{"formula": "V4PdS8", "sg": "I-4m2, No. 119", "xc": "DFT-r2SCAN", "electron occupation of the 4d subshell per palladium atom": 8.9, "band center ε_4d − E_F of occupied Pd states [eV]": -3.02, "electron occupation of the 3d subshell per vanadium atom": 3.7, "band center ε_3d − E_F of occupied V states [eV]": -2.66, "electron occupation of the 3p subshell per sulfur atom": 4.5, "band center ε_3p − E_F of occupied S states [eV]": -3.73}
{"formula": "Mn4GeAs3", "sg": "Pmm2", "xc": "DFT-r2SCAN", "electron occupation of the 3d subshell per manganese atom": 5.6, "band center ε_3d − E_F of occupied Mn states [eV]": -3.30, "electron occupation of the 4s subshell per germanium atom": 1.6, "band center ε_4s − E_F of occupied Ge states [eV]": -8.84, "electron occupation of the 4p subshell per germanium atom": 3.2, "band center ε_4p − E_F of occupied Ge states [eV]": -3.01}